Measurements on HgTe (cubic, F-43m) find a formation enthalpy of -32.2 kJ/mol, or -0.167 eV/atom (298 K). At the r2SCAN+D3(BJ) level, mercury telluride in Pnma, #62 shows a formation energy per atom of -0.15 eV atom⁻¹.